Calculated properties

According to r²SCAN+rVV10, Si2H6 adsorbed on hydroxylated monoclinic ZrO2(-111), with 4.5 bridging OH per nm² (coverage 0.75 per nm², intact) (remark: not checked against measurements; a bond of the surface opens) has an E<sub>ad</sub> (negative values indicate attraction to the surface) of -0.83 eV.
According to PBE0-D3(BJ), gaseous Sb(SiMe3)3 has a dipole moment μ of 1.35 D, an E(HOMO) of -5.94 eV, a calculated H-L gap of 5.60 eV, a zero-point vibrational correction of 880.4 kJ mol⁻¹, a S⦵(298 K) of 689 J/(mol K) and a strongest IR band position (harmonic) of 842 cm⁻¹.
At the DFT (r2SCAN) level, the vacancy–N complex (V<sub>O</sub>–N<sub>O</sub>) in tetragonal GeO<sub>2</sub> (charge state -1) shows an O Bader charge (one atom, 2.6 Å from the defect center) of -1.28 e, an O Bader charge (one atom, 2.7 Å from the defect center) of -1.30 e, a Ge Bader charge (one atom, 2.7 Å from the defect center) of 2.51 e, an O Bader charge (one atom, 2.9 Å from the defect center) of -1.28 e, a Ge Bader charge (one atom, 2.9 Å from the defect center) of 1.94 e and an O Bader charge (one atom, 3.3 Å from the defect center) of -1.29 e.
At the scalar-relativistic Hartree-Fock level, an isolated pair of neutral P and Sc atoms (lowest electronic state found, head-on collision, by centre-of-mass energy) (remark: not checked against measurements) shows a minimum internuclear distance at a collision energy of 1 eV of 1.989 Å, a minimum internuclear distance at a collision energy of 3 eV of 1.795 Å, a minimum internuclear distance at a collision energy of 10 eV of 1.514 Å, a minimum internuclear distance at a collision energy of 30 eV of 1.236 Å, a minimum internuclear distance at a collision energy of 100 eV of 0.952 Å and a minimum internuclear distance at a collision energy of 300 eV of 0.691 Å.